Calculated properties

1. Mg5Cu (P-62m): DFT (PBEsol) mean atomic volume 19.5 Å^3/atom
2. Pb2OClI (C2/m), S dopant on an O site, 1 out of 6: hybrid DFT (HSE06) calculated maximum bandgap in the neighbourhood of the Fermi energy 2.490 eV, calculated energy gap between occupied and unoccupied states 2.490 eV